At the r²SCAN level, Cs3RbBr8 (#8) shows a formation energy of -1.50 eV per atom. According to MS0, NaMgLa2 (#25) has a formation energy of 0.10 eV per atom.